Calculated properties

r2SCAN meta-GGA run on Br4 K2 Pt1 (P4/mmm), +1% (001) biaxial strain finished: ε⊥ (normal to the (001) plane) = -0.603 %
DFT (PBEsol) run on β-BaCu2S2, +1% (001) biaxial strain finished: ε⊥ (normal to the (001) plane) = -0.841 %
DFT (PBEsol) run on zinc-blende ZnS (F-43m), -1% (001) biaxial strain (remark: doubtful) finished: ε⊥ (normal to the (001) plane) = 1.217 %
DFT (PBEsol) run on Be1 O4 S1 (I-4), +1.2% (001) biaxial strain finished: ε⊥ (normal to the (001) plane) = -0.660 %